Calculated properties

With HSE, we obtain for K2CoO3 (Cmcm, no. 63) a computed least direct gap of 3.13 eV and a density of 2.81 g/cm³.
With r²SCAN, we obtain for Y2RuGa3 (R-3m) a volume of 18.5 Å³/atom.
Calculations on Ba2MgCl6 (I4/m) with r2SCAN+rVV10 yield a formation energy of -2.73 eV/atom.
Calculations on As2P12Se6 (P1, no. 1) with r2SCAN+D4 yield a volume of 25.6 Å³/atom.
Calculations on LiCaAs (P63/mmc, no. 194) with r²SCAN yield a formation energy of -1.21 eV/atom.
Calculations on Be5Si5C6N2 (P3m1, no. 156) with r²SCAN yield a computed band gap of 0.09 eV.
Calculations on V2FeB2 (P4/mbm) with r²SCAN yield a density of 6.35 g/cm³, a cohesive energy of 5.96 eV/atom and a states at Fermi level of 0.40 per eV per atom.
With r²SCAN, we obtain for LuHfTaO6 (Pca21, no. 29) a net magnetic moment of 0.00 μB/atom.
With r²SCAN, we obtain for K2MgCd3Bi4 (P-4m2) a formation energy of -0.31 eV/atom.
With r2SCAN+rVV10, we obtain for RbRuOF4 (P21/m, no. 11) a computed band gap of 1.36 eV.
Calculations on K3AlH6 (P21/c, no. 14) with HSE yield a computed band gap of 3.98 eV.
With r2SCAN0, we obtain for NaCaBe2F7 (Pna21) a net magnetic moment of 0.00 μB/atom.
Calculations on Si2B2ON4 (C2, no. 5) with r²SCAN yield a density of 2.32 g/cm³, an energy above competing phases of 71 meV/atom and a cohesive energy of 6.42 eV/atom.
Calculations on Th2GeO2 (P-3m1, no. 164) with mBJ yield a computed band gap in mBJ of 0.48 eV.
With r2SCAN+rVV10, we obtain for PbLuCuS3 (P21/m, no. 11) a volume of 21.5 Å³/atom.
With r²SCAN, we obtain for Gd6Hg2N (P4/mmm, no. 123) a volume of 25.4 Å³/atom.
Calculations on Ca2CuO2Cl2 (I4/mmm, no. 139) with r²SCAN yield a formation energy of -2.34 eV/atom.
Calculations on LiBaAs7 (Ama2) with r2SCAN+rVV10 yield a density of 4.47 g/cm³, an energy above competing phases of 55 meV/atom and a cohesive energy of 3.24 eV/atom.
Calculations on CaSnTeO6 (P312) with HSE yield a computed band gap of 4.58 eV.
Calculations on PaPtGa (F-43m, no. 216) with r²SCAN yield a net magnetic moment of 0.00 μB/atom.
Calculations on TlLaSiS4 (P21/m) with r2SCAN+rVV10 yield a bulk modulus of 31 GPa.
With HSE, we obtain for Tl2SiS3 (P-1) a computed least direct gap of 2.74 eV. Experiment gives it a band gap of 2.6 eV.
With r2SCAN+U, we obtain for NiPd2O3 (P4/mmm, no. 123) a net magnetic moment of 0.00 μB/atom.
With G₀W₀@r2SCAN, before the exciton, we obtain for KAl(SO4)2 (P-3m1, no. 164) a computed band gap by G0W0, before the exciton of 9.74 eV.